Calculated properties

Ti3Pt4Si4 in C2/m; PBEsol+DMFT; largest long-lived d-shell local moment in the paramagnetic state: 0.359 Bohr magnetons; maximum instantaneous local moment of a d shell: 1.663 Bohr magnetons
Pd9CuIn2 in P4/mmm, neutral In-on-Pd antisite (In_Pd) (site 1 of 4), 24-atom supercell, elemental reference states; DFT-PBEsol; formation energy: -1.58 eV
Pb2AlNbO6 in Fm-3m, Sn substitutional on Pb (Sn_Pb), substituted fraction x = 1/8; r²SCAN+rVV10 (remark: doubtful: the cell isn't fully relaxed); substitution energy E_sub: 0.62 eV
Ti5Sb in Cmmm, (100) surface, 12.0 Å film; DFT (r2SCAN); mean distance to the closest neighbouring atom: 2.782 Å; extent of the slab's atomic coordinates along the surface normal: 10.33 Å; separation of the closest pair of atoms: 2.734 Å
MnPtCo2Ni4B8 in Cm; DFT-PBEsol; cell volume per atom: 8.1 Å³ per atom
RbKS in Pnma, As substitutional on S (As_S), substituted fraction x = 1/8; HISS; calculated widest band gap in the vicinity of the Fermi level: 1.515 eV; calculated energy of the lowest unoccupied state relative to the highest occupied state: 1.515 eV; total spin moment ms of the cell: 1 Bohr magnetons; highest spin magnetic moment among all atomic sites: 0.672 Bohr magnetons
CuAl2-type AgIn2, Co substitutional on Ag (Co_Ag), substituted fraction x = 1/8; DFT (r2SCAN) (remark: doubtful: the k-mesh, or the interpolation on it, may be too coarse); DOS within ~0.4 eV of EF: 0.404 states/eV per atom
Y4ScCu5(110) surface in P4/mmm, 7.2-Å-thick slab; HSE12 (remark: doubtful: it includes the strain energy of another functional's geometry); surface energy: 1.21 J/m^2
Ag2CuSnSe4 in I-4; DFT (LDA); DOS within ~0.4 eV of EF: 0.533 states/eV per atom
In8Ga4B4As15N in Cm; r²SCAN+D3(BJ); calculated energy of the lowest unoccupied state relative to the highest occupied state: 0.000 eV
Ba3Sr3TiO8 in C2/m; DFT-PBEsol (remark: doubtful: two programs disagree under PBEsol); enthalpy of mixing ΔH_mix from the Fm-3m end members Sr6TiO8 and Ba6TiO8: 24.49 meV per atom
WAl12 in Im-3, Zr substitutional on Al (Zr_Al), substituted fraction x = 1/24; hybrid DFT (HSE06); substitution energy E_sub: -0.01 eV